First-principles data

Ir(CH2CHCHCH2)Cp/H2O thermal ALD process for Ir on Ir(111), doses: 10 Pa for 2 s then 100 Pa for 10 s, with 5 s purges
functional: a mean-field microkinetic model on rev-vdW-DF2 (worse than guessing on published processes)
remark: this model missed its lab check; the model has no sink for the precursor's carbon, so any that stays limits growth; self-limited growth
net Ir GPC at 400 °C: 1.9 atoms/nm²